When a defect pair of a Ca-for-Al substitution and a Si-for-Al substitution in wurtzite aluminum nitride (charge +1, spin 1/2, about C1 symmetry, nucleus: N with 3 Al at 1.90 to 1.94 Å and 1 Ca at 2.22 Å, with the most spin) is calculated with DD-PBE0 on HSE06 geometries, the isotropic ¹⁴N hfcc is 23.2 MHz, the ¹⁴N anisotropic hyperfine constant b (A∥ = a + 2b) is 35.7 MHz, the e²Qq/h (¹⁴N) is 5.10 MHz and the site spin magnetisation (Voronoi-cell integration) is 0.750 electrons.